r²SCAN+rVV10 gives the etch step (*O)2SiF2 + HCOOH(g) → (*O)SiF2(OCHO) + *OH (HCOOH breaking the Si-O back bond) on hydroxylated (0001) surface of α-quartz SiO2 with 9.7 geminal silanol groups nm⁻² (1.44 nm² surface cell) a Si-O separation at the saddle point (bond formed in the reaction) of 1.81 angstrom, an O-H separation at the saddle point (bond formed in the reaction) of 1.04 angstrom, an O-H separation at the saddle point (bond broken in the reaction) of 1.48 angstrom, a Si-O separation at the saddle point (bond broken in the reaction) of 1.89 angstrom and a lower bound on the imaginary frequency of the transition state of 50 1/cm.

r²SCAN+rVV10 predicts that (benzene)(1,3-cyclohexadiene)ruthenium adsorbed on bare TiN(100) (undissociated, 0.86 molecules/nm²) (remark: this method missed its lab check; partly dissociated, with a bond stretched by over 18%) has an E_slab+ads − E_slab − E_ads,free of -1.12 eV.